Hf3Nb4N7 (C2/m) by HSE06 -> calculated band gap Eg 0.0 eV
MnCo2Ni5 (Cmmm) by LDA (VWN) -> calculated band gap Eg 0.0 eV